{"formula": "5-layer stack of H-MoTe2 in AbA BcB AbA CaC AbA stacking", "case": "stacking sequence read from the bottom up, capital letters denote anions", "xc": "rev-vdW-DF2", "remark": "not checked against measurements", "site-averaged electrostatic potential difference φ_2 − φ_1 (layers indexed bottom to top) [mV]": -43.0, "site-averaged electrostatic potential difference φ_3 − φ_2 (layers indexed bottom to top) [mV]": 54.0, "site-averaged electrostatic potential difference φ_4 − φ_3 (layers indexed bottom to top) [mV]": 55.5, "site-averaged electrostatic potential difference φ_5 − φ_4 (layers indexed bottom to top) [mV]": -62.7}